DFT results

a-InGaZnO4 surface, OH coverage 6.9 nm⁻², reaction O-Si(OEt)3* + H2O → O-Si(OH)(OEt)2* + EtOH (co-reactant's ligand exchange; following O-H* + Si(OEt)4 → O-Si(OEt)3* + EtOH; the grafted Si is bonded to one O of the surface), 1.16 nm² cell by transition-state theory on RPBE//r2SCAN+rVV10 (remark: r2SCAN+rVV10 missed its lab check on barriers; one patch of a glass that a learned potential made; the barrier may be largely the molecule's release from another site) → log10 of the reaction rate per free site in s⁻¹ from the gas at 1 Torr and 100 °C -14.2, log10 of the reaction rate per free site in s⁻¹ from the gas at 1 Torr and 200 °C -11.1, log10 of the reaction rate per free site in s⁻¹ from the gas at 1 Torr and 300 °C -9.0, log10 of the reaction rate per free site in s⁻¹ from the gas at 1 Torr and 400 °C -7.5
alpha-quartz SiO2 (P3221), F on O's site next to Sn on Si's site, charge +1, atom: F with 1 Si at 1.61 Å, part of the defect by r2SCAN → net Bader charge on F in the ground state -0.85 e